{"formula": "TiMnAs (titanium manganese arsenide)", "sg": "P-62m", "xc": "r²SCAN", "average Ti Bader charge [e]": 1.29, "average Mn Bader charge [e]": 0.26, "average As Bader charge [e]": -1.54}
{"formula": "rutile hafnia", "xc": "r²SCAN", "average Hf Bader charge [e]": 2.75, "average O Bader charge [e]": -1.38}
{"formula": "Ca2RhAu3Ge4 (calcium rhodium gold germanide)", "sg": "P-4m2", "xc": "r²SCAN", "average Ca Bader charge [e]": 1.46, "average Rh Bader charge [e]": -0.55, "average Au Bader charge [e]": -0.95, "average Ge Bader charge [e]": 0.12}
{"formula": "Cs2LiAs (cesium lithium arsenide)", "sg": "Cmcm", "xc": "r2SCAN+rVV10", "average Cs Bader charge [e]": 0.66, "average Li Bader charge [e]": 0.84, "average As Bader charge [e]": -2.15}
{"formula": "intermetallic Mg2In5", "sg": "P4/mbm", "xc": "r²SCAN", "average Mg Bader charge [e]": 1.49, "average In Bader charge [e]": -0.60}
{"formula": "C4H13NO6P2Zn", "sg": "P-1", "xc": "r2SCAN+rVV10", "average N Bader charge [e]": -1.19, "average H Bader charge [e]": 0.22, "average Zn Bader charge [e]": 1.39, "average C Bader charge [e]": -0.33, "average P Bader charge [e]": 3.66, "average O Bader charge [e]": -1.51}
{"formula": "intermetallic Ca2MgIn", "sg": "Fm-3m", "xc": "r²SCAN", "average Ca Bader charge [e]": 1.26, "average Mg Bader charge [e]": -0.35, "average In Bader charge [e]": -2.18}
{"formula": "Tl5USe5 (thallium uranium selenide)", "sg": "C2/m", "xc": "r2SCAN+rVV10", "average Tl Bader charge [e]": 0.51, "average U Bader charge [e]": 1.96, "average Se Bader charge [e]": -0.91}
{"formula": "intermetallic LaMgPtAu", "sg": "R3m", "xc": "r²SCAN", "average La Bader charge [e]": 1.61, "average Mg Bader charge [e]": 1.54, "average Pt Bader charge [e]": -1.79, "average Au Bader charge [e]": -1.36}
{"formula": "CsH4F5", "sg": "I41/a", "xc": "r²SCAN", "average Cs Bader charge [e]": 0.96, "average H Bader charge [e]": 0.75, "average F Bader charge [e]": -0.79}
{"formula": "Ba4YBi3O12 (barium yttrium bismuth oxide)", "sg": "Im-3m", "xc": "r²SCAN", "average Ba Bader charge [e]": 1.61, "average Y Bader charge [e]": 2.20, "average Bi Bader charge [e]": 2.35, "average O Bader charge [e]": -1.31}
{"formula": "CsLi3Pb4Cl12", "sg": "Im-3", "xc": "r2SCAN+rVV10", "average Cs Bader charge [e]": 0.88, "average Li Bader charge [e]": 0.92, "average Pb Bader charge [e]": 1.34, "average Cl Bader charge [e]": -0.75}
{"formula": "intermetallic Hf2Rh3In", "sg": "P-3m1", "xc": "r²SCAN", "average Hf Bader charge [e]": 1.72, "average Rh Bader charge [e]": -1.27, "average In Bader charge [e]": 0.38}
{"formula": "C17H13NO4", "sg": "P21", "xc": "r2SCAN+rVV10", "average C Bader charge [e]": 0.24, "average H Bader charge [e]": 0.17, "average O Bader charge [e]": -1.25, "average N Bader charge [e]": -1.39}
{"formula": "intermetallic Ba2Rh3PtSn4", "sg": "P-4m2", "xc": "r²SCAN", "average Ba Bader charge [e]": 1.28, "average Rh Bader charge [e]": -0.90, "average Pt Bader charge [e]": -1.08, "average Sn Bader charge [e]": 0.31}
{"formula": "K8Au2OSe", "sg": "Cmmm", "xc": "r²SCAN", "average K Bader charge [e]": 0.69, "average Au Bader charge [e]": -1.20, "average O Bader charge [e]": -1.51, "average Se Bader charge [e]": -1.63}